* 2H-MoS2 (P63/mmc) with As on 2.08% of the S sites (7.7×10²⁰ cm⁻³), bulk layered crystal, periodic array of neutral dopants, at the undoped r2SCAN+rVV10 lattice, no spin-orbit coupling: TASK on r²SCAN+rVV10 geometries (remark: the same calculation in HSE06 missed its lab check) optical effective mass (undoped host with as many holes in rigid bands) 0.821 m_e, unscreened plasma energy (undoped host with as many holes in rigid bands) 1.14 eV
* In-substituted Si3Ge (P-4m2, 12.5% of the Ge sublattice, dopant concentration 1.5×10²¹ cm⁻³), ordered alloy, periodic array of neutral dopants, at the undoped r2SCAN lattice, no spin-orbit coupling: LAK on r²SCAN geometries (remark: the same calculation in HSE06 missed its lab check) optical effective mass (undoped host with as many holes in rigid bands) 0.389 m_e, unscreened plasma energy (undoped host with as many holes in rigid bands) 2.31 eV